Simulation summary

bare (110) face of tungsten, HfCl4 adsorbed on a full inhibitor layer of methanesulfonic acid (bound by MeSO3H → CH3SO3* + ½ H2; 6.1 per nm²), less one molecule per cell,, 1.48 nm² of surface per supercell | optB88-vdW//r²SCAN+rVV10 (remark: not checked against measurements) | adsorption energy for molecular (undissociated) adsorption, negative if favorable -1.30 eV
clean (100)-oriented TiN surface, tricarbonyl(trimethylenemethane)ruthenium adsorbed on a full inhibitor layer of butanal (bound by butanal → C4H7O* + ½ H2; 5.6 per nm²), less one molecule per cell,, 1.78 nm² of surface per supercell | optB88-vdW//r²SCAN+rVV10 (remark: not checked against measurements) | adsorption energy for molecular (undissociated) adsorption, negative if favorable -0.64 eV
β-Si3N4(0001) surface terminated with 6.0 OH nm⁻² and 6.0 NH nm⁻², (1-ethyl-1,4-cyclohexadiene)(ethylbenzene)ruthenium adsorbed, 1.50 nm² of surface per supercell | r²SCAN+rVV10 (remark: not checked against measurements; the slab has a lower form) | adsorption energy for molecular (undissociated) adsorption, negative if favorable -0.91 eV
methylated a-SiO2 representing SiOCH, with surface densities of 2.8 nm⁻² for Si-CH3 and 1.4 nm⁻² for OH, phenol adsorbed, 1.45 nm² of surface per supercell | ωB97M-V//r²SCAN+rVV10 (remark: not checked against measurements; one patch of a glass that a learned potential made; the slab may have a lower form) | adsorption energy for molecular (undissociated) adsorption, negative if favorable -0.89 eV
bare (0001) face of ruthenium, methoxo(methyl)bis(methylcyclopentadienyl)hafnium adsorbed on a full inhibitor layer of butylphosphonic acid (bound by BuPO3H2 → PC4H10O3* + ½ H2; 5.7 per nm²), less one molecule per cell,, 1.57 nm² of surface per supercell | rev-vdW-DF2//r²SCAN+rVV10 (remark: not checked against measurements; includes a rearrangement of the surface; the reference layer relaxed to a lower form) | adsorption energy for molecular (undissociated) adsorption, negative if favorable -0.73 eV
amorphous HfO2 with 6.7 OH per nm², tetrakis(tert-butoxo)hafnium adsorbed on a full inhibitor layer of trimethoxy(propyl)silane (bound by Si(nPr)(OMe)3 + H* → SiC5H13O2* + CH4O; 2.5 per nm²), 1.19 nm² cell | optB88-vdW//r²SCAN+rVV10 (remark: not checked against measurements; crowded by its periodic images; one patch of a glass that a learned potential made) | adsorption energy for molecular (undissociated) adsorption, negative if favorable -1.28 eV
bare (111) face of copper, tetrakis(dimethylamido)hafnium adsorbed on a full inhibitor layer of butylphosphonic acid (bound by BuPO3H2 → PC4H10O3* + ½ H2; 5.4 per nm²), less one molecule per cell,, 1.48 nm² of surface per supercell | rev-vdW-DF2//r²SCAN+rVV10 (remark: not checked against measurements; the reference layer relaxed to a lower form) | adsorption energy for molecular (undissociated) adsorption, negative if favorable -0.46 eV
bare (110) face of molybdenum, bis(tert-butylimido)bis(dimethylamido)molybdenum adsorbed on a full inhibitor layer of (dimethylamino)trimethylsilane (bound by SiMe3(NMe2) → SiC5H14N* + ½ H2; 2.0 per nm²), less one molecule per cell,, 1.54 nm² of surface per supercell | optB88-vdW//r²SCAN+rVV10 (remark: not checked against measurements) | adsorption energy for molecular (undissociated) adsorption, negative if favorable -3.02 eV